formula & functional & height of W relative to the top atomic plane of the clean surface [Å] & deviation of the tungsten atom from the regular lattice position [Å] & minimum W–Ni interatomic distance [Å] & minimum W–Al interatomic distance [Å] & Bader charge on W [e] & maximum atomic displacement d$_{max}$ in the host [Å] \\
\hline
substitutional W on one Al site 2.9 Å below the Al-terminated NiAl(100) surface & rev-vdW-DF2 & -2.81 & 0.05 & 2.52 & 2.88 & 0.28 & 0.10 \\